Calculated properties

With DD-r2SCAN, we obtain for a N_O-F_O pair in o-hafnia (Pca2_1, #29) (in its lowest form at each charge) (remark: not checked against measurements) a relaxation volume in charge state 0 of 2.3 Å³, a slope of the defect formation energy versus biaxial strain in the (001) plane (tensile positive) for charge state 0 of -26 meV/% and a dE_f/dε (uniaxial stress ∥ [100], tensile ε > 0, q = 0) of 1 meV/%.
Calculations on a V_O-V_In pair in c-indium(III) oxide (in its lowest form at each charge) with HSE06 (remark: not checked against measurements) yield a relaxation volume (charge state -1, electron reservoir at the VBM) of 4.4 Å³, a relaxation volume of the defect with charge -1, electron chemical potential at the CBM of -1.6 Å³, a minimum dE_f/dε over defect orientations for biaxial tensile strain in the (001) plane, q = -1, E_F at the VBM of -70 meV/%, a maximum dE_f/dε over defect orientations for biaxial tensile strain in the (001) plane, q = -1, E_F at the VBM of -33 meV/%, a minimum ∂E_form/∂ε over orientations, uniaxial tension along [110] with lateral relaxation, charge state -1, Fermi level at E_v of -49 meV/% and a formation energy change per unit tensile strain under [110] uniaxial stress, highest value over orientations, q = -1, E_F at the valence band maximum of 23 meV/%.